Computed values

compound; method; remark; result
bilayer with CH on top of MoS2; r²SCAN+rVV10 with HSE06 band edges; -; electron barrier from MoS2 into CH 3.10 eV
bilayer with PtSTe on top of WSe2; r²SCAN+rVV10 with HSE06 band edges; this method failed a lab check: barrier for holes; hole barrier from WSe2 into PtSTe -0.250 eV